First-principles data

Crystal  Space group  System  Theory  Remark  Result
amorphous In-Ga oxide (In:Ga = 1:2)  -  O atom (bonded to 1 In and 2 Ga at 1.83 to 2.31 Å), defect-free, quenched sample 6  HSE06 on r²SCAN geometries  such values missed their lab check; a learned potential made the glass  ¹⁷O quadrupolar coupling constant C_Q 5.01 MHz
Bi at the (530)[001] Σ17 symmetric tilt GB in bcc Mo  -  replacing Mo at the most open boundary site, coverage of one solute atom per 0.87 nm²  DFT-r2SCAN  this method missed its lab check  segregation energy relative to a substitutional site in bulk Mo (negative = favorable segregation) -1.43 eV
neutral complex [Nb(C$_{6}$H$_{4}$O$_{2}$)(C$_{6}$H$_{5}$O$_{2}$)(OH)$_{2}$(H$_{2}$O)] in water  -  distorted octahedral, singlet, ligand bound by 3 phenolic O, protonated at phenolic O; ligand, in any protonation state: catecholate  ωB97M-V/SMD//B3LYP-D4 with no outer waters  -  highest occupied orbital eigenvalue ε$_{H}$ -8.078 eV; orbital energy of the possibly diffuse LUMO 0.270 eV; gas-to-solution transfer energy (continuum solvent model) -101.8 kJ/mol; net dipole moment 7.54 D
Si-O bond breaking by acid hydrolysis (H$_{3}$O⁺, aqueous) in the Si(OH)$_{3}$-OSi(OH)$_{3}$ cluster model of SiO$_{2}$  -  6 additional explicit H₂O, etchant at 1 mol L⁻¹, associative reaction path  B3LYP-D4/C-PCM  this method missed its lab check; a lower path may exist; probably too high, as the hydronium must stay beside the bond  free energy difference at 25 °C between the two points that fix the ωB97M-V barrier (upper minus lower) 78.8 kJ/mol
dangling bond on an O atom bonded to two Hf, near the interface between amorphous HfO$_{2}$ and 1L WSe$_{2}$  -  1.2 Å into the amorphous HfO2 from interface 2, total charge 0, reaction: O-H + H′2 → O-H′ + HH′  HSE06+D3(BJ)  one path at one site in one model; an end point may not be fully relaxed; the path dips below its start; not checked against measurements  initial-state energy relative to the isolated neutral passivated site and gas-phase H$_{2}$ 0.15 eV
In-Ga-Zn oxide (amorphous, 5:1:6 metal atomic ratio)  -  Zn atom (bonded to 4 O; 3.22 Å from the defect) at an O vacancy holding one H (charge +1; as H on metal; the missing O was bonded to 4 Zn; nearest metals Zn at 1.9 Å, Zn at 1.9 Å, Zn at 1.9 Å, Zn at 2.2 Å and Ga at 3.4 Å)  HSE06 on r²SCAN geometries  such values missed their lab check; a learned potential made the glass  nuclear quadrupole coupling constant C_Q of ⁶⁷Zn 22.9 MHz
ruthenium dioxide (RuO$_{2}$)  P4$_{2}$/mnm  argon trapped by the oxygen vacancy  r²SCAN+rVV10 on rescaled r²SCAN geometries  not checked against measurements; run without spin, though r2SCAN would give the crystal moments; the small cell strains the interstitial, raising its energy  log₁₀(N$_{vac}$/N$_{host}$) for a trapped Ar fraction of 0.5 at T = 100 °C -77.7; log₁₀(N$_{vac}$/N$_{host}$) for a trapped Ar fraction of 0.5 at T = 400 °C -43.1; log₁₀(N$_{vac}$/N$_{host}$) for a trapped Ar fraction of 0.5 at T = 800 °C -27.1
low-cristobalite SiO$_{2}$(101) (single-silanol coverage: 4.9 nm⁻²)  -  band of the symmetric C-H stretch of CH3 bonded to Al (one mode per cell) at the reacting site after the step O-SiMe3* + AlMe2(OiPr) → O-AlMe(OiPr)* + SiMe4 (earlier: SiMe3(NMe2) binds at O-H and loses NMe2 as HNMe2), cell covering 1.6 square nanometres  rev-vdW-DF2  such values missed their lab check in r2SCAN+rVV10; the product may have lower forms  harmonic normal-mode frequency 2926 cm⁻¹
the reaction NbBr5* → NbBr4* + Br* on Si-terminated NbSi2(10-12) precovered with 16.9 Nb per nm²  -  1.53 nm² cell  optB88-vdW//rev-vdW-DF2  the same calculation in rev-vdW-DF2 missed its lab check on clean surfaces' barriers; the surface itself rearranges; a bond is so stretched that an adsorbate may be little more than its pieces; the layer rearranges into a lower form than its reference; an adsorbed state may be short-lived; it may split as it lands; counts from the reactant's rearranged layer; the layer is metastable; only an estimate, as no saddle converged  activation energy from the adsorbed reactant 0.01 eV
HfO2  -  recoiling O atom, monoclinic baddeleyite structure, axes a < b < c, β = 99°, bonded to 3 Hf, 192-atom cell at 0 K, kicked along [1 -0.98 0.34], 17° from pointing at a bonded neighbour, on a line that passes 0.6 Å from the Hf atom 2.0 Å ahead, one trajectory after a recoil of 42.8 eV  r²SCAN molecular dynamics  the pseudopotentials are a few % off in the closest collision  distance of the primary knock-on atom (PKA) from its initial position at 311.56 fs 5.24 Å; distance of the primary knock-on atom (PKA) from its initial position at 469.05 fs 5.23 Å; distance of the primary knock-on atom (PKA) from its initial position at 701.54 fs 5.38 Å
4H-SiC  P63mc  P on C's site next to vanadium (V, which isn't a vacancy) on Si's site, 4H polytype, charge +1, spin 1/2, on the quasi-cubic site of C and the quasi-cubic site of Si, about Cs symmetry, nucleus: C with 3 Si at 1.86 Å and 1 V at 1.96 Å, 1.96 Å from the atom with the most spin, mean of 2 alike  r²SCAN on HSE06 geometries  in a test radical the isotropic part was over 25% off the all-electron value  isotropic ¹³C hyperfine coupling constant -9.41 MHz; ¹³C anisotropic hyperfine parameter b (A∥ = a + 2b) 2.90 MHz
the reaction Al(CH3)F* → AlF* + CH3* on Al-terminated D023-ZrAl3(110)  -  -  RPBE//rev-vdW-DF2  this method puts whole depositions too far uphill  ΔE$_{r}$ (each adsorbed species calculated separately) 0.49 eV